DFT results

Calculations on a hydroxyl's H at interstitial H (charge -1; with two electrons trapped on metals) in amorphous In-Ga oxide (In:Ga = 3:1) with LAK on r2SCAN geometries (remark: such values missed their lab check, which had only other elements; a learned potential made the glass; most sites may ionize in a larger cell; some sites aren't minima in HSE06; some sites include a lasting rearrangement of the glass; most sites are probably less stable than at charge +1) yield an average absolute value of C_Q(²H) across 32 sites of 0.229 MHz, a ²H C_Q magnitude (min. of 32 sites) of 0.091 MHz, an upper end of the range of ²H C_Q magnitudes at 32 sites of 0.301 MHz, a standard deviation (1σ) of the magnitude of the ²H quadrupolar coupling constant C_Q over 32 sites of 0.055 MHz, a mean magnitude of the nuclear quadrupole coupling constant C_Q of ²H over the 13 sites whose O is bonded to 2 In of 0.245 MHz and an absolute ²H quadrupole coupling constant C_Q, averaged over the 5 sites where the attached O is coordinated by 2 In and 1 Ga of 0.247 MHz.

Calculations on an H on metal at an O vacancy holding one H (charge -1; with two electrons trapped on metals) in melt-quenched amorphous InGaZnO4 (quench rate 3 K/ps) with LAK on r2SCAN geometries (remark: such values missed their lab check, which had only other elements; a learned potential made the glass; some sites may ionize in a larger cell; some sites include a lasting rearrangement of the glass; most sites are probably less stable than at charge +1) yield a mean magnitude of the nuclear quadrupole coupling constant C_Q of ²H over the 7 sites bonded to 1 In and 1 Zn of 0.053 MHz, a mean magnitude of the nuclear quadrupole coupling constant C_Q of ²H over the 3 sites bonded to 1 In and 2 Zn of 0.050 MHz and a mean absolute value of C_Q(H-2) over the 3 sites bonded to 2 Zn of 0.060 MHz.

With r²SCAN, we obtain for a hydroxyl's H at an O vacancy holding two H (charge +2) in amorphous indium zinc oxide with an atomic In:Zn ratio of 1:1 (remark: such values missed their lab check, which had only other elements; a learned potential made the glass; some sites aren't minima in HSE06; some sites include a lasting rearrangement of the glass) an average absolute value of C_Q(²H) across 7 sites of 0.205 MHz, a ²H C_Q magnitude (min. of 7 sites) of 0.166 MHz, an upper end of the range of ²H C_Q magnitudes at 7 sites of 0.264 MHz and a standard deviation (1σ) of the magnitude of the ²H quadrupolar coupling constant C_Q over 7 sites of 0.040 MHz.

Calculations on an H on metal at interstitial H (charge -1) in non-crystalline In–Ga–Zn oxide with [In]:[Ga]:[Zn] = 4:2:3 with LAK on r2SCAN geometries (remark: such values missed their lab check, which had only other elements; a learned potential made the glass; some sites include a lasting rearrangement of the glass; most sites probably have a lower form) yield an average absolute value of C_Q(²H) across 24 sites of 0.058 MHz, a ²H C_Q magnitude (min. of 24 sites) of 0.035 MHz, an upper end of the range of ²H C_Q magnitudes at 24 sites of 0.076 MHz, a standard deviation (1σ) of the magnitude of the ²H quadrupolar coupling constant C_Q over 24 sites of 0.012 MHz and a mean magnitude of the nuclear quadrupole coupling constant C_Q of ²H over the 6 sites bonded to 1 In and 1 Zn of 0.067 MHz.

With HSE06 on r2SCAN geometries, we obtain for an H on metal at an O vacancy holding one H (charge -1; with two electrons trapped on metals) in amorphous gallium zinc oxide with an atomic Ga:Zn ratio of 1:5 (remark: such values missed their lab check, which had only other elements; a learned potential made the glass; some sites may ionize in a larger cell; some sites aren't minima in HSE06; most sites are probably less stable than at charge +1) an average absolute value of C_Q(²H) across 25 sites of 0.056 MHz, a ²H C_Q magnitude (min. of 25 sites) of 0.031 MHz, an upper end of the range of ²H C_Q magnitudes at 25 sites of 0.098 MHz, a standard deviation (1σ) of the magnitude of the ²H quadrupolar coupling constant C_Q over 25 sites of 0.017 MHz, a mean magnitude of the nuclear quadrupole coupling constant C_Q of ²H over the 5 sites bonded to 1 Ga and 1 Zn of 0.072 MHz and a mean absolute value of C_Q(H-2) over the 12 sites bonded to 2 Zn of 0.057 MHz.